Computed values

formula, space group, functional, remark, formation energy [eV per atom]
PtSiTi, P-62m, TPSS, -, -0.98
AgAuLaMg, R3m, MACE-MPA-0 (machine-learned potential), -, -0.54
Rh3W2Zn, P4/mmm, MS2, -, -0.28
BaCdBiH, P3m1, LDA, -, -0.62
InSiTe3, R-3, vdW-DF3-opt1, -, -0.18
NiRuSi2Zr, I-4m2, r²SCAN-L, -, -0.73
P2Ru2Sc, I4/mmm, LDA, -, -1.03
CHf2S MAX phase, -, r²SCAN+SOC, -, -1.52
AlBTi2Zr, P4/mmm, MS-B86bl, -, -0.38
O7Sb2Zn2, C2/m, r²SCAN, -, -1.43
Ba2CoO6Sb, Fm-3m, SCAN, not the ground state; doubtful: it includes the strain energy of another functional's geometry, -2.23
AgAl2Ga4HgY2, C222, HSE06, -, -0.46
GeHf2Te3, P-3m1, r²SCAN, -, -0.25
AuNaTe, P63mc, PET-MAD-S 1.6 (machine-learned potential), doubtful, -0.62
Nb3Ru, Fm-3m, MACE-MPA-0 (machine-learned potential), -, -0.22
In6Si5, R-3c, LDA, doubtful: it includes the strain energy of another functional's geometry, 0.27